Computed values

a free-standing (110) film of 6 cation layers cut from rutile (P42/mnm) TiO2, 2×1 cell, bare, doped with 2 N for O and 1 O vacancy per 38 Å² cell, dopants in the second cation layer / r²SCAN+rVV10 (remark: not checked against measurements) / average number of cations coordinated to N 3 / average nearest-neighbor bond length of N 1.895 angstrom / average Bader charge of N -1.33 e / shortest N–N distance 3.32 angstrom / smallest separation between nitrogen and a vacant oxygen site 4.00 angstrom / mean Δ(bond vector) far from dopants 0.02 angstrom
a free-standing (101) film of 6 cation layers cut from tetragonal (P42/nmc) HfO2, indexed on a 3.6 × 3.6 × 5.2 Å cell, with 2 H2O taken up on each face, doped with 2 N for O and 1 O vacancy per 45 Å² cell, dopants in the middle layers / r²SCAN+rVV10 (remark: not checked against measurements) / average number of cations coordinated to N 4 / average nearest-neighbor bond length of N 2.120 angstrom / average Bader charge of N -1.69 e / shortest distance from O vacancy to N 3.37 Å / shortest N–N distance 3.58 angstrom / mean Δ(bond vector) far from dopants 0.14 angstrom
a free-standing (111) film of 6 cation layers cut from monoclinic (P21/c) ZrO2, bare, doped with 2 N for O and 1 O vacancy per 49 Å² cell, dopants in the second cation layer / r²SCAN+rVV10 (remark: not checked against measurements; includes a lasting rearrangement of the host; includes a move of the O vacancy to the surface) / average number of cations coordinated to N 4 / average nearest-neighbor bond length of N 2.160 angstrom / average Bader charge of N -1.69 e / shortest N–N distance 2.76 angstrom / smallest separation between nitrogen and a vacant oxygen site 3.72 angstrom / mean Δ(bond vector) far from dopants 0.01 angstrom